compound & space group & case & functional & remark & result \\
\hline
aluminum nitride (AlN) & - & defect pair of Zr substituting for Al and Hf substituting for Al, charge +1, spin 1/2, about C1 symmetry, nucleus: N with 2 Al at 1.85 to 1.87 Å, 1 Hf at 2.04 Å and 1 Zr at 2.08 Å, 2.08 Å from the atom with the most spin & DD-PBE0 on HSE06 geometries & - & isotropic part of the nitrogen-14 hyperfine tensor -0.42 MHz; ¹⁴N dipolar HFCC A_dip (A∥ = A_iso + 2A_dip) 2.53 MHz; CQ(¹⁴N) 0.90 MHz; local spin population from Voronoi analysis 0.068 electrons \\
hexagonal boron nitride & - & defect pair of a N-on-B antisite and a B-on-N antisite, at the measured lattice, charge -1, spin 1/2, about C1 symmetry, nucleus: N with 2 B at 1.38 to 1.45 Å and 1 N at 1.42 Å, part of the defect, 2.61 Å from the atom with the most spin & r²SCAN on HSE06 geometries & this charge is never the stable one; in a test radical the isotropic part was over 25% off the all-electron value & isotropic part of the nitrogen-14 hyperfine tensor 1.90 MHz; ¹⁴N dipolar HFCC A_dip (A∥ = A_iso + 2A_dip) 2.16 MHz \\
wurtzite GaN & P63mc & Ru on Ga's site, charge -1, spin 2, about Cs symmetry, nucleus: N with 3 Ga at 1.90 Å and 1 Ru at 2.15 Å, 2.15 Å from the atom with the most spin, mean of 2 alike & PBEsol on HSE06 geometries & the ground state is unsure & isotropic part of the nitrogen-14 hyperfine tensor 4.23 MHz; ¹⁴N dipolar HFCC A_dip (A∥ = A_iso + 2A_dip) 0.88 MHz; CQ(¹⁴N) -0.71 MHz; local spin population from Voronoi analysis 0.189 electrons \\